Computed values

monoclinic Ba$_{2}$SrPbTe$_{4}$ [No. 10]
functional: DFT-PBEsol
remark: doubtful
effective mass of electrons: 0.39 m_e

rhombohedral zinc hexafluorostannate [No. 148]
functional: PET-MAD-S 1.6 (machine-learned potential)
elastic stiffness constant C$_{44}$: 41.90 GPa
Poisson's ratio (Hill): 0.124
polycrystalline longitudinal sound velocity: 3.725 km s⁻¹
v$_{t}$ (polycrystal): 2.440 km s⁻¹
θ$_{D}$ from the mean sound velocity: 337.1 K